Relaxed structures from a DFT study of F on O's site next to Ga on Zr's site in ZrO2 (P21/c); on the O site with 3 Zr at a mean 2.09 Å

They can include metastable forms, forms that only their symmetry keeps from distorting, and reference structures, such as a clean host or a free molecule. Many lattices were held, and may come from another functional. Learned potentials proposed many of the starting structures, and made any amorphous part.

A supercell with the defect (1 F, 1 Ga, 95 O and 47 Zr atoms, charge +1, net moment 1 μB), relaxed in HSE06:
144
Lattice="-4.2917 -10.4497 -5.2508 4.2917 -10.4497 5.2508 -11.1685 5.2249 5.2802" pbc="T T T"
Zr -3.384 -10.264 -3.737
O -4.943 -9.107 -2.761
O -4.488 -6.557 -2.494
O -4.514 -11.79 -2.435
O -2.575 -4.227 -1.864
O -2.608 -14.784 -1.828
O -2.617 -9.552 -1.832
O -7.766 -9.548 -1.846
Zr -6.065 -10.665 -1.504
Zr -6.075 -5.47 -1.517
Zr -3.807 -13.293 -1.073
Zr -8.97 -8.064 -1.087
Zr -3.811 -8.063 -1.105
O -2.088 -17.413 -0.797
O -7.263 -12.153 -0.774
O -2.104 -12.171 -0.781
O -12.442 -6.916 -0.756
O -7.262 -6.946 -0.776
O -2.122 -6.898 -0.782
O -0.21 -19.734 -0.171
O -5.376 -14.416 -0.104
O -0.208 -14.409 -0.118
O -10.528 -9.177 -0.106
O -5.374 -9.18 -0.121
O -0.253 -9.157 -0.122
O -10.538 -3.954 -0.102
O -5.381 -3.954 -0.13
O -0.255 -3.949 -0.127
O -10.089 -6.498 0.135
O -4.933 -6.486 0.139
O -4.933 -11.723 0.159
O -3.027 -3.48 0.728
O -3.041 -13.97 0.807
O -8.192 -8.747 0.797
O -3.049 -8.723 0.795
O -13.373 -3.509 0.817
O -8.2 -3.51 0.805
Zr -1.339 -18.079 1.104
Zr -6.495 -12.843 1.121
Zr -1.344 -12.839 1.097
Zr -11.648 -7.625 1.118
Zr -6.489 -7.611 1.119
Zr -1.356 -7.582 1.099
Zr -11.655 -2.388 1.124
Zr -6.497 -2.389 1.12
Zr -1.279 -2.396 1.172
Zr -4.251 -15.463 1.54
Zr 0.909 -15.45 1.52
Zr -9.396 -10.23 1.545
Zr -4.244 -10.224 1.533
Zr 0.805 -10.17 1.491
Zr -9.403 -5.006 1.541
Zr -4.227 -4.977 1.526
Zr 0.926 -5.008 1.525
Zr -4.246 0.217 1.532
O -2.538 -16.599 1.844
O -2.526 -11.338 1.84
O -7.689 -6.125 1.849
O -2.534 -6.102 1.845
O -2.523 -0.903 1.803
O -7.692 -11.359 1.865
O -12.827 -6.13 1.878
O -7.689 -0.9 1.857
O -5.816 -14.337 2.518
O -0.659 -14.335 2.513
O -10.962 -9.11 2.527
O -5.804 -9.104 2.521
O -0.654 -9.097 2.506
O -10.965 -3.879 2.528
O -5.8 -3.877 2.503
O -0.637 -3.88 2.52
O -5.81 1.345 2.512
O -0.199 -11.792 2.743
O -5.371 -17.015 2.759
O -10.505 -11.787 2.773
O -5.357 -11.794 2.773
O -10.499 -6.569 2.771
O -5.352 -6.556 2.774
O -0.206 -6.574 2.758
O -10.521 -1.333 2.776
O -5.359 -1.336 2.756
O 1.72 -9.601 3.349
O -8.639 -14.767 3.42
O -3.482 -14.784 3.426
O -8.625 -9.543 3.434
O -3.472 -9.545 3.423
O -8.628 -4.321 3.423
O -3.455 -4.295 3.4
O -8.636 0.919 3.438
Zr -6.932 -15.901 3.745
Zr -6.924 -10.68 3.744
Zr -1.781 -10.676 3.741
Zr -1.76 -5.452 3.743
Zr -12.082 -5.449 3.742
Zr -6.925 -5.445 3.737
Zr -6.937 -0.203 3.747
Zr -12.065 -10.676 3.753
Zr -12.071 -0.214 3.757
Zr 0.409 -13.311 4.133
Zr -9.827 -13.292 4.176
Zr -4.681 -13.289 4.168
Zr -9.819 -8.055 4.165
Zr -4.665 -8.054 4.16
Zr 0.512 -8.083 4.152
Zr -9.828 -2.833 4.164
Zr -4.676 -2.829 4.16
Zr -9.88 2.451 4.204
O 2.278 -11.997 4.377
O -8.125 -12.161 4.491
O -2.961 -12.165 4.476
O -8.104 -6.938 4.486
O -2.971 -6.923 4.478
O -8.133 -1.708 4.48
O -1.078 -9.193 5.131
O -6.241 -3.962 5.136
O -6.253 -9.163 5.161
O -10.945 -11.739 5.409
O -5.793 -11.712 5.398
O -0.609 -11.734 5.368
O -10.951 -6.473 5.396
O -5.784 -6.51 5.434
O -0.627 -6.51 5.384
O -10.944 -1.263 5.402
O -5.797 -1.269 5.391
O -10.85 3.811 5.571
O 1.256 -8.754 6.021
O -3.901 -8.749 6.038
O -9.067 -3.546 6.044
O -3.914 -3.524 6.047
O -9.049 -8.725 6.062
O -9.045 1.679 6.051
Zr -7.306 -7.685 6.348
Zr -2.202 -7.617 6.365
Zr -7.36 -2.382 6.362
Zr -5.088 -10.227 6.813
Zr -5.12 -4.992 6.802
F -8.668 -6.172 6.954
O -8.557 -11.334 7.122
O -3.441 -6.158 7.126
O -8.557 -0.917 7.122
O -6.647 -9.079 7.779
O -6.702 -3.853 7.76
O -6.47 -6.469 8.09
Ga -7.737 -5.154 8.917
